First-principles data

ordered BeMgSe1.5Te0.5 (R3m, rhombohedral), -1% strain applied along the [1-100] axis
functional: r²SCAN
lowest q = 0 optical phonon frequency ν_opt (minus sign if imaginary): 28.27 cm⁻¹
average electronic part of the relative permittivity: 5.248
long-wavelength index of refraction (isotropic average): 2.291

Sr2CdSb2 (Cmc21), +0.5% uniaxial strain along [001]
functional: r²SCAN
lowest q = 0 optical phonon frequency ν_opt (minus sign if imaginary): 52.02 cm⁻¹

strontium orthostannate (Cmce, orthorhombic), -3% biaxial strain in (100), no Poisson relaxation
functional: rigid-ion Morse (force field)
remark: doubtful
lowest q = 0 optical phonon frequency ν_opt (minus sign if imaginary): 92.73 cm⁻¹

Pt2Hf2Ca (I4/mmm, tetragonal)
functional: HSE
lowest q = 0 optical phonon frequency ν_opt (minus sign if imaginary): 109.5 cm⁻¹

V4Ba5O15 (P-3m1, trigonal)
functional: PET-MAD-S 1.6+D3(BJ) (machine-learned potential)
lowest q = 0 optical phonon frequency ν_opt (minus sign if imaginary): -267.4 cm⁻¹

InLaN (P4/nmm, tetragonal)
functional: HSE
lowest q = 0 optical phonon frequency ν_opt (minus sign if imaginary): 20.85 cm⁻¹

BiSbOS2 (P4/nmm, tetragonal)
functional: DFT-LDA
lowest q = 0 optical phonon frequency ν_opt (minus sign if imaginary): -114.6 cm⁻¹

ZnSrAsI (R-3m, rhombohedral), in the unit cell of CaZnAsI
functional: HSE06+D3
lowest q = 0 optical phonon frequency ν_opt (minus sign if imaginary): 31.04 cm⁻¹

Zn4CaSi3 (P4/mmm, tetragonal)
functional: PET-OMat-S (machine-learned potential)
lowest q = 0 optical phonon frequency ν_opt (minus sign if imaginary): 42.80 cm⁻¹

ZrSi2O6 (P-31m, trigonal)
functional: rigid-ion Morse (force field)
lowest q = 0 optical phonon frequency ν_opt (minus sign if imaginary): 191.5 cm⁻¹

MgHg2ZnTe4 (P3m1), +3.38% shear strain between [11-20] and [0001]
functional: r²SCAN
lowest q = 0 optical phonon frequency ν_opt (minus sign if imaginary): 17.75 cm⁻¹

InSn2Au (I-4m2, tetragonal)
functional: GGA-PBEsol
lowest q = 0 optical phonon frequency ν_opt (minus sign if imaginary): 28.51 cm⁻¹

Mn3Si2Al (Cmmm, orthorhombic), in the unit cell of Mn3Ga2Al
functional: GGA-PBEsol
lowest q = 0 optical phonon frequency ν_opt (minus sign if imaginary): 171.7 cm⁻¹

tantalum disulfide (R-3m, rhombohedral), -1.6% (0001) biaxial strain
functional: HSE06+D3(BJ)
lowest q = 0 optical phonon frequency ν_opt (minus sign if imaginary): 246.2 cm⁻¹

cobalt carbodiimide (P6_3/mmc, hexagonal), -3% (0001) biaxial strain
functional: GGA-PBEsol
lowest q = 0 optical phonon frequency ν_opt (minus sign if imaginary): 89.64 cm⁻¹

TlAgS (P-6m2, hexagonal)
functional: N12
lowest q = 0 optical phonon frequency ν_opt (minus sign if imaginary): 47.51 cm⁻¹

Hf3MgC (Pm-3m, cubic)
functional: GGA-PBEsol
lowest q = 0 optical phonon frequency ν_opt (minus sign if imaginary): 129.2 cm⁻¹
electron-phonon coupling constant λ: 0.323
electronic mean free path at T = 300 K: 5.780 nm

Ta2Zr2GeSi (P4mm), on the lattice of Ta2V2GeSi
functional: GGA-PBEsol
lowest q = 0 optical phonon frequency ν_opt (minus sign if imaginary): 94.38 cm⁻¹

K3RbGe2As4 (Cm), -2% uniaxial strain along [100]
functional: r²SCAN
lowest q = 0 optical phonon frequency ν_opt (minus sign if imaginary): 58.93 cm⁻¹

Mo2Ru2CoIrSi6 (Fmm2), +1.2% shear strain between [010] and [001]
functional: GGA-PBEsol
lowest q = 0 optical phonon frequency ν_opt (minus sign if imaginary): 118.2 cm⁻¹

Al3PdSr (I4mm, tetragonal), [001]–[110] shear strain: +2.25%
functional: HISS
lowest q = 0 optical phonon frequency ν_opt (minus sign if imaginary): 107.1 cm⁻¹

AlGa4LuP6 (P3m1, trigonal)
functional: PET-OMat-S (machine-learned potential)
lowest q = 0 optical phonon frequency ν_opt (minus sign if imaginary): 12.18 cm⁻¹

Nb2PbSrO8 (C2/m, monoclinic)
functional: r²SCAN
lowest q = 0 optical phonon frequency ν_opt (minus sign if imaginary): 61.16 cm⁻¹

PdYP (P6_3/mmc, hexagonal), +3% biaxial strain in (0001), no Poisson relaxation
functional: PET-OMat-S (machine-learned potential)
lowest q = 0 optical phonon frequency ν_opt (minus sign if imaginary): 46.44 cm⁻¹